VWAsP in Pmn21, (010) surface, 17.1 Å film; LDA; N(E) within ~0.2 eV of E_F: 0.592 states/eV per atom
Ru5Nb(100) surface in Cmmm, 5.7 Å film; vdW-DF3-opt1; N(E) within ~0.2 eV of E_F: 1.604 states/eV per atom
Ag3Te2(001) surface in P-42_1m, 20.5 Å film; r²SCAN; N(E) within ~0.2 eV of E_F: 0.708 states/eV per atom
Sn2TaS4Se2 in C2/m, two-dimensional (2D) nanosheet, 1 layer; HSE06+D3(BJ); N(E) within ~0.2 eV of E_F: 0.151 states/eV per atom
BiSnAuNi(11-20) surface in P3m1, 4.2 Å film; r²SCAN; N(E) within ~0.2 eV of E_F: 0.592 states/eV per atom
ScMo2Al4 in I4/mmm, (101) surface, 4.1 Å film; r²SCAN; N(E) within ~0.2 eV of E_F: 0.687 states/eV per atom
Mg4Sc5Al in P4/mmm, (110) surface, 5.0 Å film; r²SCAN; N(E) within ~0.2 eV of E_F: 1.352 states/eV per atom
YCo4Sn2Ge4 in I-42m, (001) surface, 4.2 Å film; HSE06; N(E) within ~0.2 eV of E_F: 0.467 states/eV per atom
InRu4Sc5(110) surface in P4/mmm, 6.8 Å film; HSE06; N(E) within ~0.2 eV of E_F: 0.687 states/eV per atom
PdSeS in P3m1, two-dimensional (2D) nanosheet, 3 layers; LDA; N(E) within ~0.2 eV of E_F: 0.366 states/eV per atom
In2Hf(001) surface in I4_1/amd, 6.7 Å film; WC; N(E) within ~0.2 eV of E_F: 0.559 states/eV per atom
ZnMn2Zr3 in P4/mmm; PBEsol; N(E) within ~0.2 eV of E_F: 1.056 states/eV per atom; Voigt–Reuss–Hill shear modulus: 31.09 GPa; modulus of elasticity (Hill average): 86.89 GPa; elastic stiffness constant C11: 242.4 GPa; elastic stiffness constant C12: 98.41 GPa; elastic stiffness constant C13: 100.2 GPa
Bi2Pd5Sr in Immm; HSE06; N(E) within ~0.2 eV of E_F: 0.325 states/eV per atom
CoYGe2(100) surface in Cmcm, 4.1 Å film; r2SCAN+rVV10; N(E) within ~0.2 eV of E_F: 0.659 states/eV per atom
Al4Ni2ScCa(010) surface in Amm2, 4.0 Å film; r²SCAN; N(E) within ~0.2 eV of E_F: 0.746 states/eV per atom
rocksalt NpSe(110) surface, 12.1 Å film; PBEsol; N(E) within ~0.2 eV of E_F: 3.811 states/eV per atom; spin polarisation near the Fermi level: 86.72 %; maximum spin magnetic moment on a single atom: 3.827 μ_B
AuPd2InSn2 in P-3m1, (10-10) surface, 7.9 Å film; PBEsol (remark: doubtful); N(E) within ~0.2 eV of E_F: 0.410 states/eV per atom
Ga2ZnSr(001) surface in Cmcm, 13.4 Å film; r²SCAN; N(E) within ~0.2 eV of E_F: 0.436 states/eV per atom
AgCu3Au4Sn4 in C2/m, (010) surface, 19.6 Å film; r²SCAN (remark: doubtful: the k-mesh, or the interpolation on it, may be too coarse); N(E) within ~0.2 eV of E_F: 0.417 states/eV per atom
MoV(001) surface in P4/nmm, 12.2 Å film; r²SCAN (remark: doubtful: the cells may differ in a second way, such as a distortion that only some of them made, so their differences needn't come from the stated change); N(E) within ~0.2 eV of E_F: 1.240 states/eV per atom
SnZrTe4 in P2/m, two-dimensional (2D) nanosheet, 1 layer; HISS (remark: doubtful); N(E) within ~0.2 eV of E_F: 0.174 states/eV per atom
Sr4Zn in I4/m; vdW-DF3-opt1; N(E) within ~0.2 eV of E_F: 1.246 states/eV per atom
ZnIr3(11-20) surface in P-6m2, 4.1 Å film; r²SCAN; N(E) within ~0.2 eV of E_F: 1.333 states/eV per atom
CuLuAs2(100) surface in P4/nmm, 5.7 Å film; HSE06; N(E) within ~0.2 eV of E_F: 0.290 states/eV per atom